## GaAlO3 in No. 146
PBE results
total-energy difference E − E(ordered R32): -0.154 meV/atom